HSE06 on r²SCAN+rVV10 geometries run on M-phase (P21/c) Hf0.5Zr0.5O2 (111) film with 3 layers of metal ions and vacuum on both sides, clean surfaces, Hf and Zr occupying alternate lattice planes (remark: not checked against measurements; the k-mesh can miss a band edge) finished: VBM depth below the mean vacuum level of the two faces = 7.77 eV, mean electron affinity of the two faces = 2.37 eV, theoretical band gap (counting any surface states) = 5.41 eV
HSE06 on r²SCAN geometries run on amorphous In-Ga-Zn oxide (In:Ga:Zn = 2:1:1), O atom (bonded to 1 In and 2 Ga; 2.89 Å from the defect) at an O vacancy (charge 0; the missing O was bonded to 1 In, 1 Ga and 2 Zn; nearest metals In at 1.5 Å, Ga at 1.8 Å, Zn at 1.8 Å, Zn at 2.8 Å and Ga at 3.7 Å) (remark: such values missed their lab check; a learned potential made the glass) finished: ¹⁷O quadrupole coupling constant (C_Q) = 5.83 MHz
PBEsol ΔSCF on r²SCAN+rVV10 geometries run on beta-Si3N4 (0001) (clean surface), surface N atom (bonded to H and 2 Si; 0.3 Å below the adsorbate-free surface's top heavy atom) beside reacted EtOH (split into C2H5O (on Si) and H (on N)), adsorption density 0.67 nm⁻² (remark: its lab check passed, but had no case like this; the surface is metastable, as it has a lower form; other products may be lower) finished: N 1s core-level binding energy (CLBE, from the surface's pre-adsorption vacuum level, aligned to one measured peak) = 403.51 eV, N 1s core-level shift with respect to the substrate line = 0.69 eV
a collision-limit estimate on ωB97M-V//PBE0-D3(BJ) run on gas-phase reaction Zr(NHEt)(NMe2)3 → Zr(NMe2)3 + NHEt (remark: not checked against measurements) finished: upper-limit estimate of log10(k∞ / s⁻¹) at T = 200 °C = -24.2, upper-limit estimate of log10(k∞ / s⁻¹) at T = 300 °C = -16.6, upper-limit estimate of log10(k∞ / s⁻¹) at T = 400 °C = -11.3
ωB97M-V//ωB97X-D3(BJ) run on MoSCl3 + Cl channel of gas-phase MoSCl4 dissociation (remark: not checked against measurements) finished: bond dissociation energy at 0 K = 1.97 eV
r²SCAN+rVV10 run on bare Co(0001), inhibitor layer of butanal (bound by butanal → C4H7O* + ½ H2), 1.47 nm² cell (remark: this method missed its lab check on layers' densities and losses) finished: saturation density of molecules, until sites are exhausted or further molecules bind over 0.6 eV more weakly than the first = 6.1 molecules per nm²
r²SCAN+rVV10 run on one H2 molecule on free-standing monolayer 1H-WSe2 with two Se vacancies, one in each face and as close as they can be, at the TS for diffusion through the layer (remark: the gas bonds to the opening on its way, and may stay there; the molecule splits and forms again on the way; the molecule can also react with the sheet) finished: centre-of-mass height above the mid-plane of the sheet = 2.02 angstrom, lateral offset d∥ of the centre of mass relative to the defect centre = 0.69 angstrom, acute angle between the molecule's axis and the sheet's normal = 61 degrees, Bader charge of the molecule = -0.07 e, shortest contact distance d_min from H in the molecule to W in the sheet = 2.09 angstrom, H-H bond length in the molecule = 0.793 Å
LAK on r²SCAN geometries run on amorphous multicomponent oxide with In, Ga and Zn cations in a mole ratio of 2:1:2, In atom (bonded to 4 O; 3.49 Å from the defect) at an O vacancy (charge 0; the missing O was bonded to 1 In, 1 Ga and 1 Zn; nearest metals Ga at 1.6 Å, Zn at 1.6 Å, In at 2.0 Å, In at 3.5 Å and Ga at 3.6 Å) (remark: such values missed their lab check, which had only other elements; a learned potential made the glass) finished: ¹¹⁵In NMR quadrupolar coupling parameter C_Q = 316 MHz
r2SCAN run on polar orthorhombic (Pca21) HfO2 with Y on 3.12% of the cation sites, Sc on 3.12% of the cation sites and compensating vacancies on 1.56% of the O sites, stress-free, one quasi-random Hf30YScO63 cell, single domain, axis 1 the long one and 3 along the polarization as counted from fluorite (remark: not checked against measurements) finished: piezoelectric stress constant e33 = -1.15 C m⁻², piezoelectric stress constant e31 = -1.60 C m⁻², piezoelectric stress constant e32 = -1.30 C m⁻², piezoelectric stress constant e15 = -0.25 C m⁻², piezoelectric stress constant e24 = 0.61 C m⁻²
harmonic transition-state theory on rev-vdW-DF2 run on TiF4* + H* reaction yielding TiF3* + HF* on the Si-terminated (021) face of TiSi2 in the C49 structure (axis convention a < c < b) (remark: this method missed its lab check on barriers; only an estimate, as no saddle converged) finished: log₁₀(k1/s⁻¹), forward step, per site with θ = 1 for each adsorbed reactant, T = 200 °C = -5.7, log₁₀(k1/s⁻¹), forward step, per site with θ = 1 for each adsorbed reactant, T = 300 °C = -2.4, log₁₀(k1/s⁻¹), forward step, per site with θ = 1 for each adsorbed reactant, T = 400 °C = -0.1
ωB97X-D3(BJ) run on gaseous PtS2⁺, quartet, rearranged, cation of: platinum disulfide (remark: a ground state's spin is unsure) finished: d_min(Pt–S) = 2.254 angstrom, angle between two Pt–S bonds = 54 degrees
rev-vdW-DF2 run on HfO2(001) (monoclinic, clean surface), ordered monolayer of the carboxylic acid C11H5F17O2 (R-COOH → RCOO* + H*, R = 1H,1H,2H,2H-perfluorodecyl, H* on a surface anion), 1.9 molecules per square nanometre, with 1 in the computational cell (remark: this kind of calculation missed its lab check; includes a rearrangement of the surface) finished: monolayer thickness (top atom of the uncoated surface to top atom of the molecules, excluding H) = 8.6 angstrom
r2SCAN run on HfO2:Ce (Pca2₁, Ce on 6.25% of cation sites), (111) film, +3% biaxial strain, Hf30Ce2O64 SQS cell, homogeneous polarization switching via Pbcm with O crossing the cation planes (remark: not checked against measurements) finished: polarization reversal barrier = 196.6 meV per formula unit, end-point energy difference of the switching path (final minus initial) at fixed dopant arrangement = -9.8 meV per formula unit, Ps along c (ΔP/2) = 79.2 μC cm⁻²
r²SCAN on HSE06 geometries run on bixbyite In2O3 in Ia-3, substitutional Mn impurity at the In site, charge +1, spin 3/2, on the In site with 6 O at a mean 2.18 Å, about S6 symmetry, nucleus: In with 6 O at 2.11 to 2.22 Å, 3.82 Å from the atom with the most spin, mean of 6 alike (remark: the isotropic part lacks core polarization) finished: A_iso(¹¹⁵In) = 11.9 MHz, anisotropic ¹¹⁵In hyperfine interaction constant b (A∥ = a + 2b) = 0.49 MHz
r²SCAN + a Boltzmann size-effect model run on Pd2B in Pnnm, single-crystalline, (100) top surface, in-plane current with I ⟂ [001], specularity parameter p = 0 at all surfaces (remark: not checked against measurements; its bulk resistivity comes from a calculation that missed its lab check) finished: line resistivity at 295 K (5 nm CD, aspect ratio 1) = 23.9 μΩ·cm, line resistivity at 295 K (10 nm CD, aspect ratio 1) = 16.0 μΩ·cm, line resistivity at 295 K (20 nm CD, aspect ratio 1) = 11.9 μΩ·cm
PBEsol run on B19 MoRh in Pmma (remark: not checked against measurements; the lattice has imaginary phonons at 295 K in one or more functionals) finished: ρ₀λ product along a (constant mean free path approximation) = 6.48 ×10⁻¹⁶ Ω m², ρλ along the b axis at constant λ = 5.29 ×10⁻¹⁶ Ω m², ρ₀λ product along c (constant mean free path approximation) = 7.57 ×10⁻¹⁶ Ω m², (ρ₀λ)_avg, average over transport directions, constant mean free path = 6.31 ×10⁻¹⁶ Ω m²
r2SCAN run on Si in Fd-3m, ordered alloy with In on 1 of 16 Si sites, Si15In (F-43m), uncharged cell, pure shear stress on (111) along [11-2], other stresses zero finished: strain energy at 1.4% shear strain = 0.5 meV/atom, strain energy at 3.5% shear strain = 2.9 meV/atom, strain energy at 7% shear strain = 11.9 meV/atom, strain energy at 10.5% shear strain = 27.4 meV/atom, strain energy at 14% shear strain = 48.8 meV/atom, strain energy at 17.5% shear strain = 74.8 meV/atom
binary-encounter-Bethe (BEB) theory on Hartree-Fock orbitals with an ωB97M-V threshold run on gaseous HfMeCl3, name: trichloro(methyl)hafnium (remark: not checked against measurements; Hartree-Fock's electronic state may differ from DFT's) finished: electron collisional ionisation rate coefficient in a Maxwellian plasma with kT_e = 2 eV = 2e-16 m³/s, electron collisional ionisation rate coefficient in a Maxwellian plasma with kT_e = 3 eV = 2.2e-15 m³/s, electron collisional ionisation rate coefficient in a Maxwellian plasma with kT_e = 5 eV = 1.8e-14 m³/s, electron collisional ionisation rate coefficient in a Maxwellian plasma with kT_e = 10 eV = 1e-13 m³/s
LAK + defect scattering theory run on RuAl in Pm-3m, Zn on Al's site (remark: not checked against measurements) finished: residual resistivity per atomic percent in the dilute limit = 1.96 μΩ cm per at.%
rev-vdW-DF2 run on the reaction MoN(CO)2* → MoN(CO)* + CO* on Mo(110) finished: d(Mo–C) at the transition state for the bond being cleaved = 2.81 angstrom, magnitude of the imaginary vibrational wavenumber at the saddle point, slab kept rigid = 96 1/cm, net Bader charge of the adsorbate at the transition state = -2.58 e, ZPE(TS) − ZPE(reactant state) = 0.00 eV
HSE06 run on LaIrAs in I41md, cell and coordinates from the r²SCAN meta-GGA finished: vF (Fermi-surface average) = 5.14 ×10⁵ m/s
r2SCAN run on diamond (C), Sb on a lattice site, lowest-energy configuration for each charge state finished: relaxation volume for q = +1, EF at the VBM = 17.3 Å3, relaxation volume in charge state +1 with the Fermi level at the conduction band minimum = 18.1 Å3, change in formation energy per unit tensile biaxial strain in the (001) plane for charge state +1 with the Fermi level at the valence band maximum = -867 meV/%, formation energy change per unit tensile strain under [110] uniaxial stress, q = +1, EF at the valence band maximum = -428 meV/%
PBEsol on r²SCAN+rVV10 geometries run on rutile TiO2 with 2 Dy_Ti and 1 V_O per 8-f.u. cell, lowest-energy ordering found, stress-free Imm2 structure, ideal rutile setting with a ≤ b (remark: not checked against measurements) finished: avg. Ti Born effective charge (BEC, aa component) = 5.17 e, site-averaged b-axis Born effective charge of titanium = 5.17 e, mean Born effective charge Z*cc of Ti = 5.91 e, avg. Dy Born effective charge (BEC, aa component) = 4.10 e, site-averaged b-axis Born effective charge of dysprosium = 4.10 e, mean Born effective charge Z*cc of Dy = 4.83 e
LC-ωPBE-D3(BJ)/SMD//B3LYP-D4 run on Si-O bond breaking by H2O in the water-solvated SiF3-OSiF3 cluster model of SiO2, associative mechanism, in pure water, 3 extra water molecules treated explicitly (remark: this method missed its lab check) finished: effective activation Gibbs energy at 25 °C (maximum rise above the lowest preceding minimum, reactants and off-path minima included) = 34.8 kJ mol⁻¹, log10(k_Eyring/s⁻¹) per bond at 25 °C in pure water = 6.7